DFT (LDA) gives trigonal YScAlN3 (yttrium scandium aluminum nitride) (P3m1) a formation energy per atom of -1.86 eV per atom.